First-principles data

LaYTa2O8 (P2) by r2SCAN meta-GGA -> reciprocal of the direction-averaged inverse hole effective mass 2.101 m_0
FePtGa2 (P4/mmm) by SevenNet-l3i5 (machine-learned potential) -> volume 13 Å^3/atom
Li2ScYS4 (C2/m) by MACE-MPA-0 (machine-learned potential) -> lowest ω_opt(Γ) (< 0 if imaginary) 106.2 cm-1
ScTaInC (P-6m2), ordered P-6m2 structure with 0% unlike-atom pairs by GGA-PBE -> mass density 8.570 g/cm^3, avg. NN distance r_NN 2.450 angstrom, cell length a 3.260 angstrom, c lattice constant 29.70 angstrom
SrZn2As2 (P-3m1) by DFT-LDA -> computed direct gap E_g,dir 0.330 eV
CSi7 (R3), under biaxial strain of +1.6% in the (0001) plane, other dimensions fixed by Tersoff (force field) -> elastic strain energy 5.981 meV atom⁻¹, half-trace of the in-plane stress tensor (compression negative) 3.736 GPa
Pb3Zr2SnO9 (Amm2) by SevenNet-l3i5 (machine-learned potential) -> E_form -2.1 eV/atom
AuCu5Sn6 (P-3m1), uniaxial strain ∥ [0001]: +0.75% by optB86b-vdW -> electronic density of states near the Fermi level (within about 0.4 eV) 0.330 states/eV per atom